Calculated properties

Within PBE0-D3(BJ)//ωB97X-D3(BJ), the post-reaction complex for the gas-phase ligand metathesis BBr₃ + Al(C₂H₅)₃ → BBr₂CH₂CH₃ + Al(C₂H₅)₂Br (S = 0) (remark: not checked against measurements) is found to have a H − H(separated reactants) at 298 K of -196.9 kJ mol⁻¹. Within PBE0-D3(BJ)//ωB97X-D3(BJ), the reactant complex for gas-phase oxidative addition of HBr to RhCl(CO) to give RhHBrCl(CO) (in the S = 1 spin state) (remark: not checked against measurements) is found to have a H − H(separated reactants) at 298 K of -48.8 kJ mol⁻¹. Within r2SCAN-D4//ωB97X-D3(BJ), the product complex of the gas-phase protolysis ScCp2Cl + HI → ScCp2I + HCl (S = 0) (remark: not checked against measurements) is found to have a H − H(separated reactants) at 298 K of -40.8 kJ mol⁻¹. the product complex of the gas-phase silylation Cu(hfac)(cod) + SiH4 → Cu(SiH3)(cod) + Hhfac (singlet; Hhfac: hexafluoroacetylacetone (enol), cod: 1,5-cyclooctadiene, hfac: hexafluoroacetylacetonate) was studied in PBE0-D3(BJ)//ωB97X-D3(BJ) (remark: not checked against measurements), where its H − H(separated reactants) at 298 K equals 82.0 kJ mol⁻¹. Within r2SCAN-D4//ωB97X-D3(BJ), the reactant adduct in the vapor-phase ligand-exchange step Ti(CH₃)Cl₃ + AlCl₃ → TiCl₄ + Al(CH₃)Cl₂ (S = 0) (remark: not checked against measurements) is found to have a H − H(separated reactants) at 298 K of -68.6 kJ mol⁻¹. Within PW6B95-D3(BJ)//ωB97X-D3(BJ), the reactant complex of the gas-phase reaction Mo(cyclo[CH2CHCHCHCHCHCH])(CO)2 + Si(OH)(OSiH3)3 → MoH(OSi(OSiH3)3)(cyclo[CH2CHCHCHCHCHCH])(CO)2 (singlet; second reactant: a molecular model of a lone silanol; surface modeled: silica) (remark: not checked against measurements) is found to have a H − H(separated reactants) at 298 K of -132.9 kJ mol⁻¹. the gas-phase adduct of TaBr₃F₂ with HF preceding protonolysis to TaBr₂F₃ and HBr (S = 0) was studied in PW6B95-D3(BJ)//ωB97X-D3(BJ) (remark: not checked against measurements), where its H − H(separated reactants) at 298 K equals -25.9 kJ mol⁻¹. the post-reaction complex for the gas-phase ligand metathesis MoF₅ + AlH(CH₃)₂ → MoHF₄ + Al(CH₃)₂F (S = 1/2) was studied in ωB97M-V//ωB97X-D3(BJ) (ωB97X-V for some structures) (remark: not checked against measurements), where its H − H(separated reactants) at 298 K equals -236.8 kJ mol⁻¹. the reactant complex of the gas-phase abstraction Ti(N(CH3)2)2Cl2 + O → Ti(CH3NCH2)(N(CH3)2)Cl2 + OH (in the S = 1 spin state) was studied in PBE0-D3(BJ)//ωB97X-D3(BJ) (remark: not checked against measurements), where its H − H(separated reactants) at 298 K equals -303.1 kJ mol⁻¹. Within PW6B95-D3(BJ)//ωB97X-D3(BJ), an intermediate of the gas-phase ligand exchange Cu(hfac)(cod) + AlH3 → CuH(cod) + AlH2(hfac) (singlet, with both the old and the new bonds; cod: 1,5-cyclooctadiene, hfac: hexafluoroacetylacetonate) (remark: not checked against measurements) is found to have a H − H(separated reactants) at 298 K of -144.2 kJ mol⁻¹. an intermediate of the gas-phase oxygen transfer Ru(CO)3 + N2O → RuO(CO)3 + N2 (singlet, in which the incoming O or N is bound to a CO's carbon, off the path) was studied in PW6B95-D3(BJ)//ωB97X-D3(BJ) (remark: not checked against measurements), where its H − H(separated reactants) at 298 K equals -347.5 kJ mol⁻¹. Within PW6B95-D3(BJ)//ωB97X-D3(BJ), the gas-phase adduct of Hf(NH₂)I₃ with NH₃ preceding protonolysis to Hf(NH₂)₂I₂ and HI (S = 0) (remark: not checked against measurements) is found to have a H − H(separated reactants) at 298 K of -86.3 kJ mol⁻¹. the reactant complex of the gas-phase protolysis Sc(MeCp)3 + HCOOH → Sc(HCOO)(MeCp)2 + MeCpH (singlet; MeCpH: 1-methylcyclopentadiene) was studied in ωB97M-V//ωB97X-D3(BJ) (remark: not checked against measurements), where its H − H(separated reactants) at 298 K equals -59.3 kJ mol⁻¹. the post-reaction complex of the abstraction NbF₅ + GeH₃ → NbF₄ + GeH₃F in the gas phase (S = 1/2) was studied in r2SCAN-D4//ωB97X-D3(BJ) (remark: not checked against measurements), where its H − H(separated reactants) at 298 K equals -35.8 kJ mol⁻¹. Within PBE0-D3(BJ)//ωB97X-D3(BJ), the product complex of the gas-phase abstraction Ni(tmeda)Cl2 + NH2 → Ni(CH3N(CH2)CH2CH2N(CH3)CH3)Cl2 + NH3 (doublet; tmeda: tetramethylethylenediamine) (remark: not checked against measurements; spin-contaminated) is found to have a H − H(separated reactants) at 298 K of -153.4 kJ mol⁻¹. the reactant complex (RC) for WCl₅ + Si(OSiH₃)₃ → WCl₄ + SiCl(OSiH₃)₃ in the gas phase (triplet; second reactant: a molecular model of an E′ centre, which is a threefold Si with an unpaired electron; surface modeled: silica) was studied in r2SCAN-D4//ωB97X-D3(BJ) (remark: not checked against measurements; strong spin-orbit coupling is left out), where its H − H(separated reactants) at 298 K equals -45.6 kJ mol⁻¹. the gas-phase adduct of WO(CH₃O)₂Cl₂ with CH₃OH preceding protonolysis to WO(CH₃O)₃Cl and HCl (S = 0) was studied in ωB97M-V//ωB97X-D3(BJ) (remark: not checked against measurements), where its H − H(separated reactants) at 298 K equals -58.2 kJ mol⁻¹. Within PBE0-D3(BJ)//ωB97X-D3(BJ), the gas-phase adduct of Al(C₂H₅)₂Cl with HCl preceding protonolysis to Al(C₂H₅)Cl₂ and C₂H₆ (S = 0) (remark: not checked against measurements) is found to have a H − H(separated reactants) at 298 K of -31.7 kJ mol⁻¹. Within PBE0-D3(BJ)//ωB97X-D3(BJ), an intermediate of the gas-phase ligand exchange PtH(CH3)(CO)2 + SiH4 → PtH2(CO)2 + SiH3CH3 (singlet, whose only reacting bonds are the old Pt-C and the new Pt-H) (remark: not checked against measurements) is found to have a H − H(separated reactants) at 298 K of 2.2 kJ mol⁻¹. Within PBE0-D3(BJ)//ωB97X-D3(BJ), the reactant complex of the gas-phase protolysis Sc(NH2)2Br + NH3 → Sc(NH2)3 + HBr (singlet) (remark: not checked against measurements) is found to have a H − H(separated reactants) at 298 K of -116.7 kJ mol⁻¹. the reactant complex of the gas-phase oxidative addition Ir(Me-amd)(CO)2 + CH3CH2I → Ir(Me-amd)(C2H5)I(CO)2 (singlet; Me-amd: N,N'-dimethylacetamidinate) was studied in PW6B95-D3(BJ)//ωB97X-D3(BJ) (remark: not checked against measurements), where its H − H(separated reactants) at 298 K equals -28.9 kJ mol⁻¹. an intermediate of the gas-phase silylation Mo(CH2CHCH2)Cp(CO)2 + Si2Cl6 → Mo(SiCl3)Cp(CO)2 + SiCl3CH2CHCH2 (singlet, whose only reacting bonds are the old Mo-C and the new Mo-Si, off the path) was studied in r2SCAN-D4//ωB97X-D3(BJ) (remark: not checked against measurements), where its H − H(separated reactants) at 298 K equals 96.6 kJ mol⁻¹. the product complex of the gas-phase ligand exchange TiI4 + In(CH3)3 → Ti(CH3)I3 + In(CH3)2I (singlet) was studied in r2SCAN-D4//ωB97X-D3(BJ) (remark: not checked against measurements), where its H − H(separated reactants) at 298 K equals -53.1 kJ mol⁻¹. Within r2SCAN-D4//ωB97X-D3(BJ), the reactant adduct in the vapor-phase ligand-exchange step IrH₃F₃ + AlH₃ → IrH₄F₂ + AlH₂F (quartet state) (remark: not checked against measurements; a species has a lower, rearranged form; strong spin-orbit coupling is left out; a species is a high-lying quartet, not what would really form) is found to have a H − H(separated reactants) at 298 K of -259.0 kJ mol⁻¹.